Computed values

| compound | space group | system | theory | remark | result |
|---|---|---|---|---|---|
| IrCu | P4/mmm | (110) slab, film thickness 11.3 Å | r2SCAN | doubtful: it includes the strain energy of another functional's geometry | specific surface energy 2.32 J/m2 |
| PbSnZnSe3 | P3m1 | neutral zinc-site vacancy, calculated in a cell of 24 atoms | RPBE | - | density of states within about 0.4 eV of the Fermi energy 0.181 states/eV per atom |